Computed values

Task: estimate the r2SCAN result for a (112̄1) slab of trigonal Mg₃Co₂Ru (P3̄m1).
Answer: electron work function 3.7 eV

Q: What does r2SCAN give for the (001) surface of NaTlMgTiNbTe5 (Pm)?
A: The surface formation energy is 0.2 J/m².